unmodified tungsten (110), ordered monolayer of the phosphonic acid C4H11O3P (R-PO(OH)2 → RPO3* + H2, R = butyl), surface density 3.54 molecules per nm², 1 in each cell by r2SCAN+rVV10 on rev-vdW-DF2 geometries (remark: not checked against measurements) => monolayer formation energy per molecule from the uncoated substrate and the vapor (negative values favorable) -3.79 eV, surface work function prior to functionalisation 5.02 eV
InGaZnO₄ (space group P2/m, no. 10), Si incorporated on the Ga sublattice complexed with N incorporated on the O sublattice, Ga and Zn ordered in rows, charge +1, spin 1/2, on the O site with 2 Ga and 2 Zn at a mean 2.03 Å, about C1 symmetry, nucleus: Zn with 4 O at 1.94 to 1.98 Å, 2.59 Å from the atom with the most spin by PBEsol on HSE06 geometries => ⁶⁷Zn quadrupolar coupling constant CQ -6.62 MHz, atomic spin population (Voronoi partitioning) 0.019 electrons
Ca₄Ni₄Ge₃ (space group Cmcm, no. 63), relaxed using the r2SCAN functional, a the shortest axis and c the longest by HSE06 + Boltzmann transport with a constant mean free path (remark: not checked against measurements) => transverse Lorentz-force magnetoresistance Δρ/ρ (mean over three axes, B × MFP = 100 T nm) 3.8 %, transverse Lorentz-force magnetoresistance Δρ/ρ (mean over three axes, B × MFP = 1000 T nm) 74 %, orbital Δρ/ρ (B ∥ I, three-axis average, Bℓ = 100 T nm) 2.8 %, orbital Δρ/ρ (B ∥ I, three-axis average, Bℓ = 1000 T nm) 34 %
amorphous SiBCN with 8% H (modelled as Si28B24N54C8H10), one triplet O2 molecule by r2SCAN on r2SCAN+rVV10 geometries (remark: not checked against measurements; the glass is a bond-switching model; the search can miss sites where the gas takes an electron or reacts; for the intact gas, which may also react with the glass; may be too low, as a cell with no path isn't counted; in some cells counted from a lower form of the glass, or another electronic state may be lower, or the gas reacts beyond the saddle, or the gas is partly an ion, which semilocal DFT favours, or some of the gas's spin passes to the glass) => median Ea for diffusion (highest transition state on the easiest route through the glass vs. the most stable site, n = 4 cells) 1.42 eV
amorphous Ta2O5 with 4.7 OH per nm², acetylacetone (enol) adsorbed, 1.27 nm² cell by transition-state theory on HSE06-D3(BJ)//r2SCAN+rVV10 (remark: not checked against measurements; one patch of a glass that a learned potential made; the slab has a lower form) => kB T² d ln k_des/dT for molecular desorption at 250 °C 1.36 eV, log10 of the rate coefficient for molecular desorption in s⁻¹ at 150 °C 2.8, log10 of the rate coefficient for molecular desorption in s⁻¹ at 250 °C 5.9, log10 of the rate coefficient for molecular desorption in s⁻¹ at 350 °C 8.0, log10 of the rate coefficient for molecular desorption in s⁻¹ at 450 °C 9.5
H_Se point defect in suspended monolayer 1T-SnSe₂ by HSE06 (remark: such sites, shapes and spins missed their lab check) => total magnetic moment (spin only) in charge state +1 0.0 μB, separation between the H atom and its closest neighbour, Sn, for q = +1 1.76 Å, Bader charge of the H atom in charge state +1 -0.37 e, total magnetic moment (spin only) in charge state -1 0.0 μB, separation between the H atom and its closest neighbour, Sn, for q = -1 1.77 Å, Bader charge of the H atom in charge state -1 -0.36 e
the aqueous cleavage of the Si-O bond of Si(OH)F2-OSiH3 (a cluster model of SiO2) by HF2⁻, 2 further explicit waters, etchant at 1 mol/L, associative path by B3LYP-D4/C-PCM (remark: this method missed its lab check) => G(top) − G(bottom) at 25 °C for the two points that set the ωB97M-V barrier 30.0 kJ/mol
hydroxyl-terminated bixbyite Y₂O₃(111) with 3.1 bridging OH groups per square nanometer, C atom (in C6H6N; bonded to N and 2 C, and to Y of the surface) of the adsorbed product of the step OH* + aniline → NHPh* + H2O, 0.52 nm⁻² coverage by r2SCAN+rVV10 (remark: the product may have lower forms) => bond distance R(C–N) 1.35 Å, d(C–C) 1.43 Å, d(C–Y_surf) 3.06 Å, height along the surface normal, measured from the adsorbate-free slab's topmost heavy atom 1.0 Å